binary-encounter-Bethe (BEB) theory on Hartree-Fock orbitals with an ωB97M-V threshold run on gaseous WCl5(AsH3), name: (arsine)pentachlorotungsten (remark: not checked against measurements; its ionization threshold is unsure; Hartree-Fock's electronic state may differ from DFT's) finished: maximum total electron-impact ionization cross section = 23.6 Å², electron energy at the ionization cross section maximum = 70 eV
binary-encounter-Bethe (BEB) theory on Hartree-Fock orbitals with an ωB97M-V threshold run on gaseous ZrHF, name: fluorohydridozirconium (remark: not checked against measurements; Hartree-Fock's electronic state may differ from DFT's) finished: maximum total electron-impact ionization cross section = 6.48 Å², electron energy at the ionization cross section maximum = 68 eV
binary-encounter-Bethe (BEB) theory on Hartree-Fock orbitals with an ωB97M-V threshold run on gaseous 4-NCC6H4NH2, name: 4-aminobenzonitrile finished: maximum total electron-impact ionization cross section = 16.7 Å²
binary-encounter-Bethe (BEB) theory on Hartree-Fock orbitals with an ωB97M-V threshold run on gaseous Mo(CO)(CNMe), name: carbonyl(methyl isocyanide)molybdenum (remark: not checked against measurements; Hartree-Fock's electronic state may differ from DFT's; a ground state's spin is unsure) finished: maximum total electron-impact ionization cross section = 15.6 Å², electron energy at the ionization cross section maximum = 74 eV
binary-encounter-Bethe (BEB) theory on Hartree-Fock orbitals with an ωB97M-V threshold run on gaseous HfI(NMe2), name: (dimethylamido)iodohafnium (remark: not checked against measurements; Hartree-Fock's electronic state may differ from DFT's) finished: maximum total electron-impact ionization cross section = 17.9 Å², electron energy at the ionization cross section maximum = 62 eV
binary-encounter-Bethe (BEB) theory on Hartree-Fock orbitals with an ωB97M-V threshold run on gaseous InCl2(OCH2CF3), name: dichloro(2,2,2-trifluoroethoxo)indium (remark: not checked against measurements) finished: maximum total electron-impact ionization cross section = 16.7 Å², electron energy at the ionization cross section maximum = 92 eV
binary-encounter-Bethe (BEB) theory on Hartree-Fock orbitals with an ωB97M-V threshold run on gaseous MoO2(OMe), name: methoxodioxomolybdenum (remark: not checked against measurements; Hartree-Fock's electronic state may differ from DFT's) finished: maximum total electron-impact ionization cross section = 10.4 Å², electron energy at the ionization cross section maximum = 93 eV
binary-encounter-Bethe (BEB) theory on Hartree-Fock orbitals with an ωB97M-V threshold run on gaseous [ZnCl2]2, name: zinc dichloride dimer (remark: not checked against measurements) finished: maximum total electron-impact ionization cross section = 16.4 Å², electron energy at the ionization cross section maximum = 78 eV
binary-encounter-Bethe (BEB) theory on Hartree-Fock orbitals with an ωB97M-V threshold run on gaseous WCp(CO)2(NO), name: dicarbonyl(cyclopentadienyl)(nitrosyl)tungsten (remark: not checked against measurements; Hartree-Fock's electronic state may differ from DFT's) finished: maximum total electron-impact ionization cross section = 23.0 Å², electron energy at the ionization cross section maximum = 82 eV
binary-encounter-Bethe (BEB) theory on Hartree-Fock orbitals with an ωB97M-V threshold run on gaseous GaH3, name: gallium trihydride (remark: not checked against measurements) finished: maximum total electron-impact ionization cross section = 4.51 Å², electron energy at the ionization cross section maximum = 66 eV
binary-encounter-Bethe (BEB) theory on Hartree-Fock orbitals with an ωB97M-V threshold run on gaseous ZrEt, name: ethylzirconium (remark: not checked against measurements; Hartree-Fock's electronic state may differ from DFT's; a ground state's spin is unsure) finished: maximum total electron-impact ionization cross section = 12.2 Å², electron energy at the ionization cross section maximum = 58 eV
binary-encounter-Bethe (BEB) theory on Hartree-Fock orbitals with an ωB97M-V threshold run on gaseous CS, name: carbon monosulfide finished: maximum total electron-impact ionization cross section = 5.32 Å²
binary-encounter-Bethe (BEB) theory on Hartree-Fock orbitals with an ωB97M-V threshold run on gaseous SiH2(NEt2)2, name: bis(diethylamino)silane (BDEAS) (remark: not checked against measurements) finished: maximum total electron-impact ionization cross section = 29.1 Å², electron energy at the ionization cross section maximum = 75 eV
binary-encounter-Bethe (BEB) theory on Hartree-Fock orbitals with an ωB97M-V threshold run on gaseous Mo(CO)3(CNMe), name: tricarbonyl(methyl isocyanide)molybdenum (remark: not checked against measurements; Hartree-Fock's electronic state may differ from DFT's) finished: maximum total electron-impact ionization cross section = 20.1 Å², electron energy at the ionization cross section maximum = 82 eV
binary-encounter-Bethe (BEB) theory on Hartree-Fock orbitals with an ωB97M-V threshold run on gaseous Co(CO)2(NO)(NH3), name: amminedicarbonyl(nitrosyl)cobalt (remark: not checked against measurements; its ionization threshold is unsure; Hartree-Fock's electronic state may differ from DFT's; spin-contaminated) finished: maximum total electron-impact ionization cross section = 13.2 Å², electron energy at the ionization cross section maximum = 102 eV
binary-encounter-Bethe (BEB) theory on Hartree-Fock orbitals with an ωB97M-V threshold run on gaseous BCl2(NH2), name: aminodichloroborane (remark: not checked against measurements) finished: maximum total electron-impact ionization cross section = 10.1 Å², electron energy at the ionization cross section maximum = 74 eV
binary-encounter-Bethe (BEB) theory on Hartree-Fock orbitals with an ωB97M-V threshold run on gaseous Fe(CO)3(N2), name: tricarbonyl(dinitrogen)iron (remark: not checked against measurements; Hartree-Fock's electronic state may differ from DFT's) finished: maximum total electron-impact ionization cross section = 13.0 Å², electron energy at the ionization cross section maximum = 102 eV
binary-encounter-Bethe (BEB) theory on Hartree-Fock orbitals with an ωB97M-V threshold run on gaseous PbMe4, name: tetramethyllead (remark: not checked against measurements; too low, as an outer core shell is left out) finished: maximum total electron-impact ionization cross section = 17.1 Å², electron energy at the ionization cross section maximum = 66 eV
binary-encounter-Bethe (BEB) theory on Hartree-Fock orbitals with an ωB97M-V threshold run on gaseous MnI3, name: manganese triiodide (remark: not checked against measurements; its ionization threshold is unsure; Hartree-Fock's electronic state may differ from DFT's; spin-contaminated) finished: maximum total electron-impact ionization cross section = 18.0 Å², electron energy at the ionization cross section maximum = 56 eV
binary-encounter-Bethe (BEB) theory on Hartree-Fock orbitals with an ωB97M-V threshold run on gaseous C2H5Br, name: bromoethane (remark: not checked against measurements) finished: maximum total electron-impact ionization cross section = 9.75 Å², electron energy at the ionization cross section maximum = 68 eV
binary-encounter-Bethe (BEB) theory on Hartree-Fock orbitals with an ωB97M-V threshold run on gaseous P2H4, name: diphosphane (remark: not checked against measurements) finished: maximum total electron-impact ionization cross section = 8.90 Å², electron energy at the ionization cross section maximum = 59 eV
binary-encounter-Bethe (BEB) theory on Hartree-Fock orbitals with an ωB97M-V threshold run on gaseous SnMe2(SiH3), name: dimethyl(silyl)tin (remark: not checked against measurements) finished: maximum total electron-impact ionization cross section = 14.9 Å², electron energy at the ionization cross section maximum = 61 eV
binary-encounter-Bethe (BEB) theory on Hartree-Fock orbitals with an ωB97M-V threshold run on gaseous WF6(NMe3), name: hexafluoro(trimethylamine)tungsten (remark: not checked against measurements; Hartree-Fock's electronic state may differ from DFT's) finished: maximum total electron-impact ionization cross section = 17.9 Å², electron energy at the ionization cross section maximum = 105 eV
binary-encounter-Bethe (BEB) theory on Hartree-Fock orbitals with an ωB97M-V threshold run on gaseous SiH2(OSiH3), name: dihydrido(siloxo)silicon (remark: not checked against measurements) finished: maximum total electron-impact ionization cross section = 9.11 Å², electron energy at the ionization cross section maximum = 68 eV